Simulation summary

r2SCAN ΔSCF run on orthorhombic Hf0.5Zr0.5O2 between TiN(111) electrodes with 5.6 more O per nm², added Cl atom (bonded to 3 Ti at 2.43 to 2.56 Å and 3 Zr at 2.52 to 3.10 Å; 1.6 Å into the orthorhombic Hf0.5Zr0.5O2 from the electrode's outer plane that the polarization points away from) at Cl on O's site (1.6 Å into the orthorhombic Hf0.5Zr0.5O2 from the electrode's outer plane that the polarization points away from) in a stack (remark: atoms' shifts narrowly missed their lab check; one small model of the interface; the oxide has a head-to-head domain wall; the oxide's binding energies are probably too high) finished: Cl 2p3/2 core-electron binding energy (CEBE) from the Fermi level, with one-line calibration to experiment = 201.30 eV
optB88-vdW//r2SCAN+rVV10 run on Cu2O(100) with 5.6×10¹⁴ cm⁻² bridging OH (copper native oxide model), reaction O-H* + MoCl5 → O-MoCl4* + HCl, supercell area of 1.43 nm² (remark: not checked against measurements) finished: reaction energy from the separated reactants to the adsorbed products = -2.27 eV, ΔE, separated reactants → separated products = -1.86 eV, E_des of the gaseous product = 0.42 eV
HSE06 on r2SCAN geometries run on amorphous indium gallium zinc oxide with an atomic ratio of In:Ga:Zn = 1:3:6, In atom (bonded to 6 O; 2.71 Å from the defect) at interstitial H (charge -1; as a hydroxyl; nearest metals Zn at 2.4 Å, Zn at 2.7 Å, In at 2.7 Å, In at 2.7 Å and In at 2.8 Å) (remark: such values missed their lab check, which had only other elements; a learned potential made the glass; metals trap two of the electrons, and in HSE06 such forms are almost never as stable as charge +1; includes a lasting rearrangement of the glass) finished: ¹¹⁵In NQCC (C_Q) = 198 MHz
ωB97M-V/C-PCM//B3LYP-D4 run on reaction H2O2 + SiH2(SiH3)2 → SiH(OOH)(SiH3)2 + H2 in aqueous solution, 1 molar in pure water, molecules treated as undissociated, explicit solvent omitted (remark: checked against only a few measurements) finished: free energy of reaction ΔG_r (T = 25 °C) = -34.7 kJ mol⁻¹
transition-state theory on r2SCAN+rVV10 run on Cu (111), bare, H2O adsorbed on a full inhibitor layer of HCOOH (bound by HCOOH → CHO2* + ½ H2; 6.7 per nm²), cell footprint 1.48 nm², gas pressure set to 10 Pa (remark: this method missed its lab check on layers' densities and losses; includes a rearrangement of the surface) finished: log10 of the equilibrium fractional coverage by the intact molecule at 250 °C, ignoring reactions = -6.6
DFT (r2SCAN) run on interstitial H in amorphous In-Ga-Zn oxide (In:Ga:Zn = 4:2:3), charge -1, as a hydroxyl whose O is bonded to In at 2.11 Å, Zn at 2.17 Å, In at 2.27 Å, with the next O 1.64 Å from H (remark: a learned potential made the glass; this method's wavenumbers just missed their lab check) finished: harmonic O-H stretching frequency = 2958 cm^-1, O-H bond length = 1.003 Å, Q_B(H) = 0.63 e
DFT (PBEsol) run on Sb_2/m-HfO2(-111) (clean surface), lowest-energy geometry found, no chemical reaction with the support (remark: the same calculation in r2SCAN+rVV10 missed its lab check) finished: cluster binding energy per atom vs. separated adatoms on the surface (positive = bound) = 1.05 eV, energy required to detach a single atom from the cluster onto the bare surface as an isolated adatom = 2.10 eV, E_b = (E_slab + n E_atom − E_cluster/slab)/n = 2.32 eV
r2SCAN+rVV10 run on Ru(0001) with no preadsorbed species, gain peak (mostly the antisymmetric N-C stretch of CH3 bonded to N) in the infrared difference spectrum (after less before, reacting groups only, field normal to the surface, 20 cm-1 line width) of the step Hf(NMe2)4 → Hf(NMe2)3* + NMe2*, simulation cell of 1.0 nm² (remark: not checked against measurements; the product may have lower forms) finished: IR intensity gain per cell, expressed as a single line of equal peak height = 3.8 km/mol
PBE0-D3(BJ)//ωB97X-D3(BJ) run on gas-phase reaction Si(OCH3)3(CH2CH2CH3) + HOSiH2OSiH2OH → Si(OCH3)2(CH2CH2CH3)(OSiH2OSiH2OH) + CH3OH, second reactant: a molecular model of a pair of neighbouring silanols; surface modeled: silica (remark: not checked against measurements; a proton relay through the neighboring OH wasn't searched, and can be far lower) finished: H(TS) − H(separated reactants) at 298 K on the singlet (S = 0) surface = 47.2 kJ mol⁻¹
DD-r2SCAN run on silicon, interstitial Mg atom, minimum-energy configuration at every charge state finished: triply degenerate eigenvalue of the elastic dipole tensor (q = +1, E_F = E_v, > 0 for dilatation of the crystal) = 7.5 eV
HSE06-D3(BJ)//r2SCAN+rVV10 run on amorphous-phase SiO2, θ(F) = 4.1 nm⁻², ligand transfer F* + BCl3 → Cl* + BFCl2, which hands Cl to a top Si atom (originally bonded to 3 O and 1 F), cell area 1.45 nm² (remark: r2SCAN+rVV10 missed its lab check on barriers; one patch of a glass that a learned potential made) finished: activation energy from the adsorbed state = 1.64 eV, saddle-point energy relative to the separated reactants = 1.13 eV, reverse activation energy from the adsorbed products = 1.40 eV, overall activation barrier including product desorption (maximum energy increase from any state to a subsequent one) = 1.64 eV
CCSD(T)//ωB97X-D3(BJ) run on gas-phase reaction e + Al(OH2) → H2O⁺ + Al + 2e (remark: not checked against measurements; a structure keeps a stray imaginary mode; the neutral has a lower form) finished: thermochemical threshold E_th(0 K) = 12.85 eV